Crystal & Space group & System & Theory & Density of states within about 0.4 eV of the Fermi energy [states/eV per atom] \\
\hline
PtBi₂ & No. 164 & Va_Pt⁰, cell size N_atoms = 27 & HSE06 & 0.488 \\